{"compound": "wurtzite aluminium nitride", "space_group": "P6₃mc", "system": "(Ge_Al–Li_Al) defect complex, charge +1, spin 1, about C1 symmetry, nucleus: N with 3 Al at 1.89 to 1.92 Å and 1 Li at 2.17 Å, with the most spin", "method": "r2SCAN on HSE06 geometries", "remark": "the ground state is unsure", "quadrupolar coupling constant CQ for nitrogen-14 [MHz]": 5.36, "Voronoi spin population of the atom [electrons]": 0.717}
{"compound": "wurtzite gallium mononitride", "system": "(Ca_Ga–F_N) defect complex, charge 0, spin 1/2, about C1 symmetry, nucleus: N with 4 Ga at 1.93 to 1.95 Å, 4.84 Å from the atom with the most spin", "method": "r2SCAN on HSE06 geometries", "remark": "this charge is never the stable one", "quadrupolar coupling constant CQ for nitrogen-14 [MHz]": -0.17, "Voronoi spin population of the atom [electrons]": 0.012}
{"compound": "h-BN", "space_group": "P63/mmc", "system": "C on B's site next to C on B's site, at the measured lattice, charge +1, spin 1/2, about C2v symmetry, nucleus: N with 2 C at 1.39 Å and 1 B at 1.52 Å, 1.39 Å from the atom with the most spin", "method": "r2SCAN on HSE06 geometries", "quadrupolar coupling constant CQ for nitrogen-14 [MHz]": 2.46, "Voronoi spin population of the atom [electrons]": -0.041}
{"compound": "beta-Si3N4", "space_group": "P63/m", "system": "Rh on Si's site, charge 0, spin 1/2, about Cs symmetry, nucleus: N with 2 Si at 1.73 Å and 1 Rh at 2.00 Å, 2.0 Å from the atom with the most spin", "method": "r2SCAN on HSE06 geometries", "quadrupolar coupling constant CQ for nitrogen-14 [MHz]": -3.14, "Voronoi spin population of the atom [electrons]": 0.062}
{"compound": "sinoite (disilicon dinitride oxide)", "system": "Cr_Si, charge -1, spin 3/2, about C1 symmetry, nucleus: N with 2 Si at 1.67 to 1.68 Å and 1 Cr at 1.91 Å, 1.91 Å from the atom with the most spin", "method": "r2SCAN on HSE06 geometries", "quadrupolar coupling constant CQ for nitrogen-14 [MHz]": -1.70, "Voronoi spin population of the atom [electrons]": 0.035}